Formula, Symmetry, Case, Functional, Remark, E_form [eV per atom], lab value
wurtzite CdO, P63mc, started as wurtzite, RPA@r2SCAN, -, -1.18, "CdO (monteponite, Fm-3m): formation enthalpy -61.7 kcal/mol (298 K)"
Pb2HfTiSe6, P-1, -, HSE06, -, -0.96, -
Ca₂SnO₄ (calcium orthostannate), "Pbam, no. 55", -, r2SCAN+D3(BJ), -, -2.80, -
AuSbO₄, "C2/c, no. 15", -, rVV10, -, -0.78, -
MgTa2O6, C2/m, -, PBEsol, -, -2.84, -
LaAlSn₂, "P-3m1, no. 164", -, r²SCAN, -, -0.44, -
WO2Cl2, Pmc21, -, r²SCAN, doubtful: it includes the strain energy of another functional's geometry, -1.79, WO2Cl2 (phase not stated): formation enthalpy -186.5 kcal/mol (298 K)
AgAlSiS4, I-4, -, r²SCAN, -, -0.85, -
ordered V₃Sn₀.₅Ge₀.₅, "Pm-3, no. 200", -, AM05, -, -0.25, -
CaPbF₆ (calcium hexafluoroplumbate), "R-3, no. 148", -, TPSS, -, -2.58, -
In₆P₄AsSb, "P3m1, no. 156", -, LDA, doubtful: it includes the strain energy of another functional's geometry, -0.16, -
Ta₄GeSiN₂, "P-6m2, no. 187", -, SCAN, doubtful: it includes the strain energy of another functional's geometry, -0.55, -
KGaSi, "P6₃/mmc, no. 194", -, WC, -, -0.15, -
Sr₆SSe₃Te₂, "C2/m, no. 12", -, vdW-DF-C09, doubtful: it includes the strain energy of another functional's geometry, -2.17, -
LiTiPtAl, F-43m, -, r²SCAN, -, -0.94, -
CrFeCoSi, "F-43m, no. 216", -, BEEF-vdW, -, -0.27, -